crystal	symmetry	theory	density [g/cm³]	mean distance to the nearest neighbour [Å]	lattice constant a [Å]	lattice constant c [Å]	mean distance from the Sb site to its 6 nearest neighbours [Å]
Ge2Sb2Se5	P-3m1	r2SCAN+rVV10	5.811	2.791	3.997	16.18	2.889